Calculated properties

hafnium titanium chromium nitride HfTi2Cr2N5 (space group R3m), +2.4% biaxial strain in (0001), no Poisson relaxation by HSE12 → density of states within about 0.2 eV of the Fermi energy 0.134 states/eV per atom, spin polarization near E_F -25.44 %, largest atomic spin magnetic moment 2.657 Bohr magnetons, energy difference ΔE with respect to the unstrained lattice 22.93 meV atom⁻¹, average in-plane stress (tensile positive) 15.07 GPa
potassium copper fluoride KCuF6 (space group R-3) by r2SCAN → c44 6.61 GPa, longitudinal sound velocity v_l (polycrystalline) 3.220 km s⁻¹, isotropic aggregate V_S 1.687 km s⁻¹, Debye temperature from elastic constants 236.5 K
InSbP2O8 (space group C2/m) by mBJ → conduction-band effective mass 0.84 m₀
gallium selenide Ga2Se3 (space group Pnma) by mBEEF (remark: doubtful: it includes the strain energy of another functional's geometry) → ΔE_f -0.5 eV atom⁻¹; vs lab value: Ga2Se3 (phase not stated): formation enthalpy = -406 kJ/mol, or -0.841 eV/atom (298 K, emf cell)
TaW6Ru intermetallic (space group P4/mmm) by HSE06 → lowest optical phonon frequency at Γ (imaginary shown as negative) 88.02 cm^-1
InGa2B2Bi5 (space group R3m), on the lattice of InGa2B2Sb5 by r2SCAN → average nearest-neighbor distance 2.471 Å, average distance from the Bi site to its first coordination shell 2.515 Å
GeSi8C (space group R3m) by HSE06 → ΔE_f 0.2 eV atom⁻¹
CdHg3Se3Te (space group Amm2), keeping the MgHg3Se3Te lattice by LDA → calculated energy gap 0.0 eV